DFT results

1. Zr(cyclo[C(CH3)CHCCHCH]) adsorbed on Al-terminated D023-ZrAl3(110): rev-vdW-DF2 smallest bond length between Zr of the adsorbate and Al of the surface 2.75 Å, d_min(Zr_ads-Zr_surf) 3.79 Å, smallest bond length between C of the adsorbate and Al of the surface 2.00 Å, longest Zr–C bond in the adsorbed species 2.54 Å, longest C-C bond length in the adsorbate 1.50 Å